Simulation summary

[r2SCAN] hexagonal ZnDySi (space group P-6m2): volume = 20 Å³/atom
[r2SCAN] rhombohedral MoNb3C4 (space group R-3m): density = 7.964 g/cm³, mean distance to the nearest neighbour = 2.219 Å, lattice constant a = 3.151 Å, lattice constant c = 30.75 Å, mean distance from the Nb site to its 6 nearest neighbours = 2.233 Å
[CHGNet 0.3.0 (machine-learned potential)] tetragonal ZrFeMnGe2 (space group I-4m2), (110)-plane biaxial strain: +3%, cell clamped out of plane: energy relative to the unstrained cell = 20.56 meV/atom, mean in-plane stress, positive in tension = 6.249 GPa
[r2SCAN] monoclinic NiPd2ZrSi4 (space group Pm), +2.25% (100) biaxial strain: density of states within about 0.2 eV of the Fermi level = 0.378 states/eV per atom, energy relative to the unstrained cell = 8.320 meV/atom, mean in-plane stress, positive in tension = 3.766 GPa